formula & symmetry & method & result \\
\hline
ordered SrIn$_{2.5}$Al$_{1.5}$ & P$\bar{4}$m2 & DFT (r2SCAN) & interband imaginary permittivity ε″ at 3 eV 16; interband imaginary permittivity ε″ at 5 eV 3.7 \\
CuPd$_5$Mg$_2$ & Pbam & DFT (r2SCAN) & interband imaginary permittivity ε″ at 0.5 eV 92; interband imaginary permittivity ε″ at 0.75 eV 41; interband imaginary permittivity ε″ at 1 eV 28; interband imaginary permittivity ε″ at 1.25 eV 21; interband imaginary permittivity ε″ at 1.5 eV 20; interband imaginary permittivity ε″ at 2 eV 16 \\
PdHf$_3$ & Cmcm & DFT (r2SCAN) & interband imaginary permittivity ε″ at 3 eV 15; interband imaginary permittivity ε″ at 5 eV 8.8 \\
Sn$_2$Mg$_6$La & P4/mmm & DFT (r2SCAN) & interband imaginary permittivity ε″ at 3 eV 11; interband imaginary permittivity ε″ at 5 eV 3.9 \\
Ga$_2$V$_6$C & I4/mmm & DFT (r2SCAN) & interband imaginary permittivity ε″ at 3 eV 21; interband imaginary permittivity ε″ at 5 eV 10 \\
Ti3NbN & C2/m & DFT (r2SCAN) & interband imaginary permittivity ε″ at 3 eV 15; interband imaginary permittivity ε″ at 5 eV 11 \\
InZnHf$_2$ & I4/mmm & DFT (r2SCAN) & interband imaginary permittivity ε″ at 3 eV 14; interband imaginary permittivity ε″ at 5 eV 9.0 \\
Sc6CoP2 & P-62m & DFT (r2SCAN) & interband imaginary permittivity ε″ at 0.5 eV 42; interband imaginary permittivity ε″ at 0.75 eV 33; interband imaginary permittivity ε″ at 1 eV 23; interband imaginary permittivity ε″ at 1.25 eV 23; interband imaginary permittivity ε″ at 1.5 eV 21; interband imaginary permittivity ε″ at 2 eV 16 \\